Simulation summary

According to r2SCAN+rVV10, Sr4SbCl5 [No. 71] has a mean atomic volume of 32.0 Å3/atom.
According to r²SCAN, Pt6Tl4B [No. 166] has a theoretical energy band gap of 0.00 eV.